Simulation summary

Ra2YOsO6 (space group Fm-3m), Se substituting for O, 1 in 18 by r²SCAN+D3(BJ) (remark: not the ground state; doubtful: the cell isn't fully relaxed) -> substitution energy E_sub 4.84 eV
SrBi2O6 (space group P-31m), Au substituting for Bi, 1 in 6 by HSE (remark: doubtful) -> substitution energy E_sub 3.62 eV
CsRbLa2O4 (space group P-6m2), Ba substituting for La, 1 in 8 by GGA-PBEsol -> substitution energy E_sub 4.05 eV
Cu2HgSiS4 (space group Pmn21), Te substituting for Cu, 1 in 8 by PET-OMat-S (machine-learned potential) -> substitution energy E_sub 1.95 eV
Mn6FeCo (space group P4/mmm, no. 123), Ru atom occupying a Co lattice site (Ru_Co), 1 out of 4 by MACE-MPA-0 (machine-learned potential) -> substitution energy E_sub 0.35 eV
L12 Pd3Sn, Ta atom occupying a Pd lattice site (Ta_Pd), 1 out of 24 by r²SCAN (remark: doubtful) -> substitution energy E_sub 1.13 eV
bridgmanite (magnesium metasilicate), C atom occupying an O lattice site (C_O) (4-fold site), 1 out of 24 by vdW-DF2 (remark: doubtful: it includes the strain energy of another functional's geometry) -> substitution energy E_sub 8.33 eV
fluorite-type PtSn2 (space group Fm-3m, no. 225), Ag atom occupying a Sn lattice site (Ag_Sn), 1 out of 16 by PET-OMat-S (machine-learned potential) -> substitution energy E_sub 0.14 eV
Hg3STe2 (space group C2, no. 5), Sb atom occupying a Te lattice site (Sb_Te), 1 out of 8 by MACE-MPA-0 (machine-learned potential) -> substitution energy E_sub 0.73 eV
Al3N2P (space group I-4m2, no. 119), Se atom occupying a P lattice site (Se_P), 1 out of 9 by HSE -> substitution energy E_sub 0.39 eV
AlAsSiS, In substituting for Al in a sheet, 1 in 12 by r²SCAN+D3(BJ)-ATM -> substitution energy E_sub 0.71 eV
K2H6CoP2O8 (space group C2/m, no. 12), N atom occupying an O lattice site (N_O) (2-fold site), 1 out of 16 by r²SCAN -> substitution energy E_sub 3.39 eV
ilmenite-type zinc metagermanate (space group R-3, no. 148), Co atom occupying a Ge lattice site (Co_Ge), 1 out of 8 by GAM -> substitution energy E_sub 3.92 eV
La8SnBi4Te3 (space group R-3m, no. 166), In atom occupying a Bi lattice site (In_Bi) (site 1 of 2), 1 out of 8 by r²SCAN -> substitution energy E_sub 1.77 eV
α-tungsten monocarbide, Re atom occupying a W lattice site (Re_W), 1 out of 18 by r²SCAN -> substitution energy E_sub 0.10 eV
ordered Cd0.25Hg0.75Se (space group Pmn2_1, no. 31), Te atom occupying a Se lattice site (Te_Se) (site 1 of 3), 1 out of 16 by r²SCAN -> substitution energy E_sub 0.25 eV